DFT results

Task: estimate the HISS result for InZr₂B [R3̄m].
Answer: calculated band-gap energy 0.0 eV

Q: What does HSE06 give for Sc2Y2GaN5 [R-3m] (on the lattice of Sc2In2GaN5)?
A: The average distance from each atom to its closest neighbor is 2.234 Å and the average distance from the Y site to its 6 nearest neighbors is 2.326 Å.